Calculated properties

Compound; Symmetry; System; Theory; Remark; Result
Ga3NP2; P3m1; -; r2SCAN+rVV10; -; compression modulus 105 GPa
PbSi4C5; R3m, rhombohedral; -; GFN1-xTB (tight binding); -; electron band mass 0.43 m0
HgZn3S4; P3m1; -1% biaxial strain in the (10-10) plane; Stillinger-Weber (force field); -; "energy relative to the unstrained structure 1.576 meV/atom; mean biaxial stress (tension positive) -1.211 GPa"
SnIn5; R32, rhombohedral; +2% biaxial strain in the (0001) plane; GGA-PBEsol; -; volume 26 Å3/atom
MoSSe; P-6m2, hexagonal; -1.5% biaxial strain in the (0001) plane; GFN1-xTB (tight binding); doubtful: it relaxed to a cell whose proportions differ from the given one's by over 8%; electron band mass 0.84 m0
Ni3Pt3Fe2; C2/m, monoclinic; +2% biaxial strain in the (001) plane; MACE-MPA-0 (machine-learned potential); -; "energy relative to the unstrained structure 10.77 meV/atom; mean biaxial stress (tension positive) 6.296 GPa"
alpha-MoB2; P6/mmm, hexagonal; -3% biaxial strain in the (0001) plane, other dimensions held; GGA-PBEsol; -; lowest Γ-point phonon frequency excluding acoustic modes (imaginary reported as negative) 355.5 1/cm
NiIrFe2; P2/m, monoclinic; -; SCAN; not the ground state; "density of states N(E) averaged over approximately E_F ± 0.2 eV 0.874 states/eV per atom; average band velocity magnitude at E_F 3.202 10⁵ m/s; spin polarization ratio near the Fermi energy -40.82 %; largest on-site spin moment 3.006 Bohr magnetons"